formula, case, functional, remark, segregation energy from a substitutional site in bulk Mo (negative if bound) [eV]
Sn at the Σ5 symmetric tilt grain boundary with [001] tilt axis and (310) GB plane in bcc Mo, "Mo substitutional site, 1.2 Å off the boundary plane, 1 solute/0.78 nm²", r2SCAN meta-GGA, this method missed its lab check, -0.46